First-principles data

amorphous InGaZnO4 with 6.9 OH groups/nm², surface Zn atom (bonded to 4 O, and to F of the adsorbate; 1.3 Å below the adsorbate-free surface's top heavy atom) beside reacted F2 (split into F (on Ga and Zn) and F (on Ga)), coverage 0.86 per nm² by r²SCAN ΔSCF on r²SCAN+rVV10 geometries (remark: its lab check passed, but had no case like this; one small patch, and a learned potential made the glass; the surface is metastable, as it has a lower form; other products may be lower) → XPS chemical shift of Zn 2p3/2 from the substrate component 0.34 eV, Zn 2p3/2 initial-state shift vs. the substrate line -0.23 eV, Zn 2p3/2 XPS shift due to final-state effects, measured from the substrate's own peak 0.57 eV
hydroxylated wurtzite ZnO(0001), with 5.6 bridging OH per nm², surface Zn atom (bonded to 3 O, and to F of the adsorbate; 1.2 Å below the adsorbate-free surface's top heavy atom) beside reacted HF (split into F (on Zn) and H (on O)), coverage 0.92 per nm² by r²SCAN ΔSCF on r²SCAN+rVV10 geometries (remark: its lab check passed, but had no case like this; the slab has an unscreened polarization field; the slab's own field lowers the top's lines by roughly 0.2 eV against the substrate's; other products may be lower) → XPS chemical shift of Zn 2p3/2 from the substrate component 0.20 eV, Zn 2p3/2 initial-state shift vs. the substrate line -0.15 eV